First-principles data

| formula | symmetry | system | method | computed band gap [eV] |
|---|---|---|---|---|
| Mo2SSe2Te | C2/m | - | HSE06+D3 | 1.10 |
| Sc2Zr2N3 | - | (001) film, about 11 Å thick (on the ordered crystal's own axes), with Ti for the outermost Zr | GGA-PBEsol | 0.00 |
| Ta5Mo2 | I4/mmm | - | HSE06 hybrid DFT | 0.00 |
| Ti2Mn8AlGa | P-4m2 | - | revTPSS | 0.00 |